Task: estimate the HSE06 result for Ni at the Hf position in m-hafnium oxide (N↑ − N↓ equivalent to 1 μB at q = -1 and 2 μB at q = -2) (remark: the spin is unsure; the host also self-traps holes; from an extrapolated curve; such barriers missed their lab check, and real ones can be far lower).
Answer: Eb,p (classical, CC diagram, q = -2 before capture) 0.05 eV